| crystal | space group | system | theory | remark | result |
|---|---|---|---|---|---|
| quartz (SiO2) | P3_221, trigonal | Sn–S defect pair (Sn_{Si}–S_{O}), charge +3, spin 1/2, about C1 symmetry, nucleus: O with 2 Si at 1.59 to 1.63 Å, 3.91 Å from the atom with the most spin | DD-PBE0 on HSE06 geometries | - | Fermi contact hyperfine coupling a_iso of ¹⁷O -1.60 MHz; anisotropic ¹⁷O hyperfine coupling constant b (A∥ = a + 2b) -0.68 MHz; C_Q(¹⁷O) -5.55 MHz; Voronoi spin population of the atom 0.003 electrons |
| RhCl(PF3)2* dissociation to Rh(PF3)2* + Cl* on Al/Rh(211) with 5.6 Al atoms/nm² | - | slab cell with a surface area of 1.78 nm² | harmonic transition-state theory on RPBE//rev-vdW-DF2 | an adsorbed state may be short-lived; it may split as it lands; may be too fast, as any rise to the separated fragments isn't counted | 200 °C forward rate constant, log10(k/s⁻¹) 12.1; 300 °C forward rate constant, log10(k/s⁻¹) 12.2; 400 °C forward rate constant, log10(k/s⁻¹) 12.2 |
| vacancy-compensated Pr-doped Pca2₁ ZrO2, Pr on 12.5% of cation sites and vacancies on 3.12% of O sites | - | σ = 0, single SQS configuration, Zr28Pr4O62 | r2SCAN+rVV10 | the polar phase is strongly distorted | density (ρ) 6.093 g/cm^3; effective polar vibrational mode frequency 263 cm⁻¹ |
| pristine (-111) facet of m-ZrO2 | - | C atom (in C3H5O2; bonded to 3 H and C) of reacted EtCOOH (split into C3H5O2 (on Zr) and H (on O)), surface coverage 0.75 nm⁻² | PBEsol ΔSCF on r2SCAN+rVV10 geometries | its lab check passed, but had no case like this; other products may be lower | BE(C 1s) relative to E_vac of the surface prior to adsorption (single-line experimental calibration) 290.06 eV |